Simulation summary

1. Hf2Si in I4/mcm, Si on Hf's site paired with one Hf vacancy: PBEsol + transition-state theory with r2SCAN vibrations (remark: the same calculation in r2SCAN missed its lab check on diffusion in compounds) log10 of the defect's own diffusion coefficient in cm²/s at 300 °C (along c) -17.9
2. nickel monosilicide (NiSi) in #62, nickel–silicon divacancy: RPBE + transition-state theory with r2SCAN vibrations (remark: the same calculation in r2SCAN missed its lab check on diffusion in compounds) log10 of the defect's own diffusion coefficient in cm²/s at 300 °C (along b) -8.5